Computed values

Calculations on O7 Pt2 Sm2 (space group Fd-3m) with HSE06 (remark: 4f levels left out) yield a calculated minimum direct band gap of 3.31 eV and a calculated band gap with SOC of 2.75 eV.
With HSE06, we obtain for As8 In7 Mn1 S32 (space group I-4) a calculated band gap E_g of 1.27 eV.
Calculations on Mg1 Ni2 (space group Fd-3m) with r2SCAN+rVV10 yield a total magnetic moment per atom of 0.19 μB/atom.
With r2SCAN, we obtain for the (100) surface of La3PtCl3 (space group I4132) a non-dissociative CH4 adsorption energy with the r2SCAN functional of -0.21 eV.
Calculations on Mo15 O48 S1 Y16 (space group P1) with r2SCAN+U yield a largest atom-resolved magnetic moment of 1.70 μB, a saturation magnetization of 0.02 T and an energy of the lowest non-ferromagnetic order relative to the ferromagnetic state of -51 meV per magnetic atom.
With r2SCAN+U, under hydrostatic pressure, we obtain for Au2 Ge1 Ni1 O4 (space group P2/m) a bulk modulus K under hydrostatic loading of 168 GPa.
Calculations on the (130) surface of Sr2PtAs2 (space group Cmc21) with the study of adsorption in HSE06 (starting from r2SCAN's structures) (remark: at this coverage) yield a H adsorption energy (HSE06) of -0.21 eV and a HSE06 adsorption energy of H relative to that of S of 0.97 eV.
With r2SCAN, we obtain for orthorhombic Li2NiO2 a total magnetic moment per atom of 0.00 μB/atom.
With r2SCAN+rVV10, we obtain for In2 Mg3 Sc3 (space group P4/mmm) an area-averaged γ of the equilibrium crystal shape (ECS) of 1.095 J m-2, a particle flatness (Wulff model) of 1.26, an elongation ratio of the Wulff shape of 1, a sphericity of the Wulff shape of 0.92 and an energy of formation for a particle 5 nanometres in size of -0.102 eV/atom.
Calculations on P1 Rh1 Ta1 (space group Pnma) with r2SCAN yield a mass density of 12.39 g/cc, a decomposition energy (negative if stable) of 32 meV/atom, a cohesive energy per atom of 6.45 eV/atom and a N(E_F) of 0.56 per eV per atom.
With a fit to the RPA's screening (on r2SCAN's bands), we obtain for Ca4 O9 Ta2 (space group P-3c1) a screening parameter of 1.41 Å⁻¹.
Calculations on C5 Zr8 (0001) (space group R-3m) with the study of adsorption in HSE06+D4 (starting from r2SCAN's structures) yield a CO adsorption energy (HSE06+D4) of -3.87 eV.
Calculations on GaGe2Sb (space group I-42d) (start: HSE06) with G₀W₀@HSE06 with spin-orbit coupling yield a G0W0 class margin of 0.32 eV and an E_inv (G0W0, negative for inverted bands) of 0.32 eV.
Calculations on Zn2TiON2 (space group P63mc) with r2SCAN yield a calculated band gap E_g of 2.68 eV.
Calculations on C2 Cr1 V1 (001) (space group P4/mmm) with PBEsol yield a surface energy γ of 1.39 J m-2.
With r2SCAN, we obtain for Cu2HgSnS4 (space group I-42m) a G-modulus of 25 GPa and an elastic modulus of 66 GPa.